[r2SCAN ΔSCF on r2SCAN+rVV10 geometries] bare (001) surface of C54-TiSi2, C atom (in C8H21N2Si; bonded to 3 H and C; one of 6 alike) of reacted SiH2(NHtBu)2 (split into C8H21N2Si (on Si and Ti) and H (on Si)), adsorbate coverage of 0.64 per nm² (remark: its lab check passed, but had no case like this; the thin slab distorts; the surface is metastable, as it has a lower form; other products may be lower; the hole is probably overscreened in this small cell): core-level C 1s binding energy (from the Fermi level, calibrated to one measured line) = 285.32 eV
[r2SCAN ΔSCF on r2SCAN+rVV10 geometries] Ru(0001) with 1 ML of H in fcc sites, C atom (in C11H24HfN3, which has no bond to the surface; bonded to 3 H and N; 7.1 Å above the adsorbate-free surface's top heavy atom; one of 5 alike) of reacted HfCp(NMe2)3 (turned into C11H24HfN3 (with H from the slab, with no bond to the surface)), adsorbate coverage of 0.99 per nm² (remark: its lab check passed, but had no case like this; other products may be lower; the hole is probably overscreened in this small cell; a charge-transfer final state, so the main line may lie higher): core-level C 1s binding energy (from the Fermi level, calibrated to one measured line) = 287.28 eV
[r2SCAN ΔSCF on r2SCAN+rVV10 geometries] H/Si(100)-(2×1) (1 ML, one H per dimer atom), C atom (in C2H6In; bonded to 3 H and In; one of 2 alike) of the adsorbed product of the step Si-H* + InMe3 → Si-InMe2* + CH4, adsorbate coverage of 0.85 per nm² (remark: its lab check passed, but had no case like this; the product may have lower forms): core-level C 1s binding energy (from the vacuum level of the adsorbate-free surface, calibrated to one measured line) = 288.42 eV
[HSE06 ΔSCF on r2SCAN+rVV10 geometries] amorphous InGaZnO4 with 6.9 OH groups/nm², C atom (in a molecule with no bond to the surface; bonded to H, 2 C and Ru; one of 8 alike) of intact adsorbed Ru(EtCp)2, adsorbate coverage of 0.86 per nm² (remark: its lab check passed, but had no case like this; one small patch, and a learned potential made the glass; the surface is metastable, as it has a lower form): core-level C 1s binding energy (from the vacuum level of the adsorbate-free surface, calibrated to one measured line) = 289.38 eV
[PBEsol ΔSCF on r2SCAN+rVV10 geometries] (-111)-oriented monoclinic HfO2 after surface hydroxylation (2.3 × 10¹⁴ terminal and 2.3 × 10¹⁴ bridging OH groups/cm²), C atom (in C7H9Ru; bonded to 2 H and 2 C) of the adsorbed product of the step O-H* + Ru(EtCp)2 → O-Ru(EtCp)* + EtCpH, adsorbate coverage of 0.76 per nm² (remark: its lab check passed, but had no case like this; the product may have lower forms): core-level C 1s binding energy (from the vacuum level of the adsorbate-free surface, calibrated to one measured line) = 290.25 eV
[r2SCAN ΔSCF on r2SCAN+rVV10 geometries] pristine AlN(10-10), C atom (bonded to H and 2 C, and to Al of the surface) of intact adsorbed MgCp2, adsorbate coverage of 1.08 per nm² (remark: its lab check passed, but had no case like this; partly dissociated, with a bond stretched by over 18%): core-level C 1s binding energy (from the vacuum level of the adsorbate-free surface, calibrated to one measured line) = 289.64 eV
[PBEsol ΔSCF on r2SCAN+rVV10 geometries] gaseous isopropoxodimethylaluminium dimer ([AlMe2(OiPr)]2), C atom (bonded to H, O and 2 C; one of 2 alike), isolated-molecule calculation (remark: its lab check passed, but lacked some of these elements): core-level C 1s binding energy (from the vacuum level, calibrated to one measured line) = 292.43 eV, core-level C 1s binding-energy shift (relative to C bonded to 4 H in gaseous CH4) = 1.59 eV
[RPBE ΔSCF on r2SCAN+rVV10 geometries] clean (110) surface of molybdenum, C atom (in C5MoO5; bonded to O and Mo; one of 2 alike) of the adsorbed product of the step Mo(CO)6 → Mo(CO)5* + CO*, adsorbate coverage of 0.89 per nm² (remark: its lab check passed, but had no case like this; the product may have lower forms): core-level C 1s binding energy (from the Fermi level, calibrated to one measured line) = 285.60 eV
[RPBE ΔSCF on r2SCAN+rVV10 geometries] gaseous (1,5-cyclooctadiene)(ethylcyclopentadienyl)iridium (Ir(EtCp)(cod)), C atom (bonded to 3 H and C), isolated-molecule calculation (remark: its lab check passed, but lacked some of these elements): core-level C 1s binding energy (from the vacuum level, calibrated to one measured line) = 290.30 eV, core-level C 1s binding-energy shift (relative to C bonded to 4 H in gaseous CH4) = -0.54 eV
[r2SCAN ΔSCF on r2SCAN+rVV10 geometries] clean (111) surface of copper, C atom (bonded to 2 N, and to Cu of the surface) of intact adsorbed 1,3-dimethylimidazol-2-ylidene, adsorbate coverage of 1.14 per nm² (remark: its lab check passed, but had no case like this): core-level C 1s binding energy (from the Fermi level, calibrated to one measured line) = 285.74 eV
[r2SCAN ΔSCF on r2SCAN+rVV10 geometries] clean p(2×2)-reconstructed Si0.5Ge0.5(100) surface with asymmetric dimers, C atom (in C4H12NSi; bonded to 3 H and N; one of 2 alike) of reacted SiMe2(NMe2)2 (split into C4H12NSi (on Ge and Si) and C2H6N (on Si)), adsorbate coverage of 0.82 per nm² (remark: its lab check passed, but had no case like this; one random arrangement of the alloy; other products may be lower): core-level C 1s binding energy (from the vacuum level of the adsorbate-free surface, calibrated to one measured line) = 290.96 eV
[PBEsol ΔSCF on r2SCAN+rVV10 geometries] silanol-terminated SiO2 (α-cristobalite, (101) face) with 4.9 single ≡Si–OH sites per nm², C atom (in C3H7Cl3MoO; bonded to 3 H and C; one of 2 alike) of the adsorbed product of the step O-MoCl4* + iPrOH → O-MoCl3(OiPr)* + HCl (earlier: MoCl5 binds at O-H and loses Cl as HCl), adsorbate coverage of 0.61 per nm² (remark: its lab check passed, but had no case like this; the product may have lower forms): core-level C 1s binding energy (from the vacuum level of the adsorbate-free surface, calibrated to one measured line) = 290.44 eV